Computed values

We ran DFT (r2SCAN) on the (1-20) surface of Cs11LiPd6I12Cl24 (P1) and found that its specific surface energy is 0.12 J/m^2. When the (012) facet of Al3 Fe2 Ni1 (Pmmm, no. 47) is calculated with DFT (r2SCAN) (remark: perhaps lowered by a distortion), the specific surface energy is 1.97 J/m^2. We ran DFT (r2SCAN) on the (110) facet of Be24 Ge1 Te32 Zn7 (P-43m, no. 215) and found that its specific surface energy is 0.32 J/m^2. We ran r²SCAN+rVV10 on the (12-1) facet of Br11 V1 Zr6 (P-1, no. 2) and found that its specific surface energy is 0.23 J/m^2. When the (31-1) facet of Ga3 In1 S6 (Pc, no. 7) is calculated with r²SCAN+rVV10, the specific surface energy is 0.63 J/m^2. We ran DFT (r2SCAN) on the (001) facet of Ba1 Be4 Ca1 N4 (P4/nbm, no. 125) (remark: may be polar) and found that its specific surface energy is 1.79 J/m^2. When the (011) facet of Ga3 In1 Se5 (P1, no. 1) is calculated with r²SCAN+rVV10, the specific surface energy is 0.41 J/m^2. When the (010) facet of Al3 In1 P4 (Pmn2_1, no. 31) is calculated with DFT (r2SCAN), the specific surface energy is 0.82 J/m^2. We ran r²SCAN+rVV10 on the (0001) facet of Na1 Nb1 Te2 (R3m, no. 160) (remark: may be polar) and found that its specific surface energy is 0.65 J/m^2. When the (010) surface of Cr4Nb9S16 (C2) is calculated with DFT (r2SCAN), the specific surface energy is 1.06 J/m^2. We ran DFT (r2SCAN) on the (02-21) surface of ScReC2 (R3m) and found that its specific surface energy is 2.79 J/m^2. We ran DFT (r2SCAN) on the (10-11) surface of Y2Ni (P3m1) (remark: perhaps lowered by a distortion) and found that its specific surface energy is 1.03 J/m^2. We ran r²SCAN+rVV10 on the (0001) facet of As1 Ba1 Sr1 (R-3m, no. 166) (alternative slab cut) and found that its specific surface energy is 0.30 J/m^2. We ran r²SCAN+rVV10 on the (131) facet of Ge1 Sr5 Te3 (Cmcm, no. 63) and found that its specific surface energy is 0.56 J/m^2. We ran DFT (r2SCAN) on the (2-1-13) facet of Li1 O6 Ta1 W1 (R3, no. 146) and found that its specific surface energy is 0.96 J/m^2. We ran r²SCAN+rVV10 on the (031) facet of Ag5 Bi1 Cs12 Cu1 Ta5 Te24 (F222, no. 22) and found that its specific surface energy is 0.20 J/m^2.